DFT results

Crystal	Symmetry	Method	Bulk modulus B [GPa]
La₆Ir₂Cu	P3̄1m, trigonal	GGA-PBEsol	39